DFT results

Compound & Space group & System & Theory & Remark & Result \\
\hline
amorphous indium zinc oxide with an atomic In:Zn ratio of 1:5 & - & Zn atom (neighbours O at 1.89, 1.94 and 1.97 Å; nearest metal Zn at 3.00 Å; 2.28 Å from the defect) at an O vacancy (charge +1; the missing O was bonded to 1 In and 3 Zn; nearest metals Zn at 2.0 Å, In at 2.0 Å, Zn at 2.3 Å, Zn at 2.4 Å and Zn at 3.6 Å) & LAK on r²SCAN geometries & not checked against measurements; a learned potential made the glass; the isotropic part lacks core polarization; this form is never the stable one in HSE06 & ⁶⁷Zn isotropic hyperfine parameter A_iso 14.6 MHz; smallest-magnitude principal component of the zinc-67 hyperfine interaction 11.2 MHz; principal ⁶⁷Zn HFCC (middle in magnitude) 12.2 MHz; ⁶⁷Zn hyperfine coupling A_zz (largest-magnitude principal value) 20.3 MHz \\
the reaction Mo(C6H6)2* → Mo(C6H6)* + C6H6* on Si-terminated Mo3Si(110) & - & - & harmonic transition-state theory on rev-vdW-DF2 & this method missed its lab check on barriers; the path may rise further; only an estimate, as no saddle converged & log10(k_f/s⁻¹) at 200 °C -9.8; log10(k_f/s⁻¹) at 300 °C -5.6; log10(k_f/s⁻¹) at 400 °C -2.7; lg(k_rev/s⁻¹) at 300 °C, site-normalised, unit coverages -26.1; log₁₀ of the surface reaction probability per collision from the gas phase at 300 °C -13.9 \\
cleavage of the Ga–P bond by HF in water for the Ga(OH)₂(H₂O)-PH₂ cluster model of GaP & - & extra explicit waters: 6, etchant: 1 M, path: new group binds to the metal first & ωB97M-V/SMD//B3LYP-D4 & this method missed its lab check; the metal has fewer neighbors than in many solids, so may react far more easily than its film; the metal may hold too few waters; ωB97M-V's barriers on metals are below measured ones & activation free energy at 25 °C (largest rise from the reactants or any earlier minimum) 71.9 kJ mol⁻¹; base-10 logarithm of the per-bond Eyring rate in s⁻¹ at 25 °C and an etchant concentration of 1 mol L⁻¹ 0.2 \\
Si + Ga system (two neutral atoms in free space) & - & energies in the center-of-mass system, collision at zero impact parameter, lowest state found & scalar-relativistic r²SCAN & not checked against measurements & closest-approach distance at 1 eV 1.742 Å; closest-approach distance at 3 eV 1.634 Å; closest-approach distance at 10 eV 1.431 Å; closest-approach distance at 30 eV 1.182 Å; closest-approach distance at 100 eV 0.902 Å; closest-approach distance at 300 eV 0.690 Å \\
gaseous isopropoxodimethylindium (InMe2(OiPr)) & - & C atom (bonded to H, O and 2 C), free molecule & r²SCAN+rVV10 & - & bond distance R(C–H) 1.11 Å; bond distance R(C–O) 1.41 Å; r(C-C) 1.52 Å \\
the reaction AlClF2* → AlF2* + Cl* on Al-terminated Al3Ta(110) & - & - & RPBE//rev-vdW-DF2 & this method puts whole depositions too far uphill & reaction energy at infinite separation of the adsorbed species 0.61 eV \\
Al-doped ferroelectric HfO₂ (Pca21, 6.25% cation substitution, 1.56% of O sites vacant for charge compensation) with dopants filling adjacent (001) cation planes one after another & - & fully relaxed Hf₃₀Al₂O₆₃ supercell & DFT (LDA) & not checked against measurements & K_VRH 222 GPa; G_H 110 GPa \\
the gas-phase dissociative electron attachment e⁻ + GaMe2(OCH2CF3) → GaMe2⁻ + OCH2CF3 & - & - & B2GP-PLYP-D3(BJ)//ωB97X-D3(BJ) & not checked against measurements & thermodynamic energy threshold E_thr at 0 K 3.45 eV \\
diamond cubic Si & Fd3̄m, cubic & germanium-nitrogen pair (Ge_Si–Nᵢ), charge 0, spin 1/2, about Cs symmetry, nucleus: Si with 4 Si at 2.33 to 2.36 Å, 3.73 Å from the atom with the most spin, mean of 2 alike & DFT-HSE06 & the isotropic part lacks core polarization & smallest-magnitude principal value of the ²⁹Si hyperfine tensor -20.2 MHz; ²⁹Si A-tensor principal component of second-largest magnitude -21.1 MHz; ²⁹Si A-tensor eigenvalue of greatest magnitude -30.8 MHz \\
uncovered (110) face of molybdenum & - & N atom (bonded to 2 C and Ta, and to Mo of the surface; one of 3 alike) of intact adsorbed Ta(NMe2)5, adsorbed at a surface density of 0.89 × 10¹⁴ per cm² & r²SCAN ΔSCF on r²SCAN+rVV10 geometries & not checked against measurements; partly dissociated, with a bond stretched by over 18%; at best metastable, as a reacted form is lower & core-level N 1s binding-energy shift (relative to N bonded to 2 C and Ta in gaseous Ta(NMe2)5, 1.45, 1.45 and 2.04 Å from its heavy neighbours, after adding the adsorbate-free surface's work function) 0.37 eV; initial-state part of the N 1s shift (relative to N bonded to 2 C and Ta in gaseous Ta(NMe2)5, 1.45, 1.45 and 2.04 Å from its heavy neighbours, after adding the adsorbate-free surface's work function) 2.47 eV; final-state (screening) part of the N 1s shift (relative to N bonded to 2 C and Ta in gaseous Ta(NMe2)5, 1.45, 1.45 and 2.04 Å from its heavy neighbours, after adding the adsorbate-free surface's work function) -2.10 eV \\
gas-phase dissociation MoCpCl(CO)⁻ → MoCl(CO)⁻ + Cp & - & - & ωB97M-V//ωB97X-D3(BJ) & not checked against measurements & ΔE of dissociation at 0 K 3.94 eV \\
Hf₀.₅Zr₀.₅O₂ (Pca2₁) doped with Sn at 6.25% of the cation sublattice & - & (001)-oriented film, ε = +2% (biaxial), one Hf₁₅Zr₁₅Sn₂O₆₄ special quasirandom structure, monodomain, x1 along the long cell axis, x3 along P referenced to fluorite & DFT (LDA) & not checked against measurements & piezoelectric charge constant d33,f of a clamped film, perpendicular to the film plane -7.22 pm/V \\
β-Si₃N₄ & P6₃/m, hexagonal & zinc-on-silicon substitution, [defect] = 1×10²⁰ cm⁻³, q = -2, ignoring scattering from mobile carriers & HSE06 (partly with r²SCAN force constants) + T-matrix and Boltzmann transport & the same calculation in r2SCAN missed its lab check on dopants that give free carriers; the defect's scattering is probably a little low; this method makes the pure crystal's conductivity far too high & defect contribution to the mean phonon scattering rate at 2 THz 1.3 ns⁻¹; defect contribution to the mean phonon scattering rate at 3 THz 27 ns⁻¹; defect contribution to the mean phonon scattering rate at 4 THz 130 ns⁻¹; defect contribution to the mean phonon scattering rate at 6 THz 170 ns⁻¹; defect contribution to the mean phonon scattering rate at 8 THz 170 ns⁻¹; defect contribution to the mean phonon scattering rate at 12 THz 140 ns⁻¹ \\
bare RuAl(110) & - & surface Ru atom (bonded to 6 Al and 4 Ru, and to 3 C of the adsorbate; 0.3 Å above the adsorbate-free surface's top heavy atom) beside reacted thiophene (rearranged), coverage 1.00 per nm² & r²SCAN on r²SCAN+rVV10 geometries & other products may be lower & ground-state partial charge on Ru from Bader analysis -0.98 e; Q_Bader of Ru (final state, incl. core-hole charge) -0.96 e \\
Ru & P6₃/mmc, hexagonal & [0001] tensile test at a constant confining pressure of 4 GPa, other stresses relaxed, stress and strain measured from the hydrostatically compressed state & DFT-r2SCAN & - & transverse strain perpendicular to the loading direction and to [21̄1̄0] at 1% tensile strain -0.2 %; transverse strain perpendicular to the loading direction and to [21̄1̄0] at 2.5% tensile strain -0.6 %; transverse strain perpendicular to the loading direction and to [21̄1̄0] at 5% tensile strain -1.0 %; transverse strain perpendicular to the loading direction and to [21̄1̄0] at 7.5% tensile strain -1.4 % \\
amorphous SiO₂ with 4.1 OH groups/nm² & - & C atom (in C12H33HfN4; bonded to 2 H, N and C; C-N 1.48 Å, C-C 1.52 Å) of reacted Hf(NEtMe)4 (turned into C12H33HfN4 (with H from the slab, on O)), adsorbed at a surface density of 0.69 × 10¹⁴ per cm² & r²SCAN on r²SCAN+rVV10 geometries & one small patch, and a learned potential made the glass; the surface is metastable, as it has a lower form; other products may be lower & ground-state partial charge on C from Bader analysis 0.38 e; Q_Bader of C (final state, incl. core-hole charge) -0.78 e; adsorbate Bader electron gain in the core-hole state (overstates charge transfer) 0.05 \\
amorphous Al₂O₃ with 7.2 OH/nm² & - & reaction O-H* + MoOF4 → O-MoOF3* + HF at a full inhibitor layer of (dimethylamino)trimethylsilane (bound by SiMe3(NMe2) + H* → SiC3H9* + C2H7N; 2.7 per nm²), less one molecule per cell,, supercell area 1.11 nm², p_gas = 10 Pa & transition-state theory on optB88-vdW//r²SCAN+rVV10 & not checked against measurements; one patch of a glass that a learned potential made; the slab has a lower form; with estimated vibrations & base-10 logarithm of the per-site net rate in s⁻¹ at 250 °C, assuming no competing reactions 4.2; base-10 logarithm of the per-site net rate in s⁻¹ at 400 °C, assuming no competing reactions 4.1; base-10 logarithm of the per-site net rate in s⁻¹ at 550 °C, assuming no competing reactions 3.9 \\
monoclinic HfO₂ & - & beryllium-on-hafnium substitution & DFT-r2SCAN & this charge state isn't settled & Bader charge of the Be atom in charge state +2 1.77 e; Bader charge of the Be atom in charge state +1 1.77 e; Bader charge of the Be atom in charge state -2 1.76 e \\
bare Cu(111) & - & reaction RuO4 → RuO4* (between the inhibitors) at a full inhibitor layer of 1-hexyne (bound by BuCCH → C6H9* + ½ H2; 6.1 per nm²), 1.48 nm² cell & optB88-vdW//r²SCAN+rVV10 & not checked against measurements; the inhibitors move aside, over an unknown barrier & E(adsorbed products) − E(separated reactants) -1.07 eV \\
initially bare InP(110), after adsorbing 0.7 HBr per nm² & - & 1.47 nm² cell & r²SCAN+rVV10 & - & no. of broken back bonds (whole cell) 0.0 \\
zinc- and tungsten-codoped wurtzite AlN, with 25% and 8.33% of cation sites occupied, respectively & - & fully relaxed, single Al₃₂Zn₁₂W₄N₄₈ SQS & DFT-HSE06 & the same calculation in r2SCAN+rVV10 missed its lab check & thickness-extensional coupling factor squared, k_t² 5.0 % \\
amorphous In-Ga-Zn oxide (In:Ga:Zn = 4:2:3) & - & O atom (bonded to 1 In and 3 Zn; 2.83 Å from the defect) at an O vacancy (charge 0; the missing O was bonded to 1 In, 1 Ga and 1 Zn; nearest metals Ga at 1.5 Å, In at 1.7 Å, Zn at 2.3 Å, In at 3.2 Å and Zn at 3.4 Å) & DFT-r2SCAN & such values missed their lab check; a learned potential made the glass & ¹⁷O C_Q -1.69 MHz; electric field gradient asymmetry parameter 0.65 \\
As + Re system (two neutral atoms in free space) & - & energies in the center-of-mass system, collision at zero impact parameter, lowest state found & scalar-relativistic PBE0 & not checked against measurements & closest-approach distance at 1000 eV 0.670 Å; closest-approach distance at 3000 eV 0.4963 Å \\
perovskite-type AgTaO₃ & - & unstressed R3̄c structure, pseudo-cubic axes ordered a ≤ b ≤ c & DFT (LDA) & not checked against measurements & mean metal–anion–metal bridging angle between octahedra 156.4 °; maximum angular distortion of the unit cell from 90° 1.3 ° \\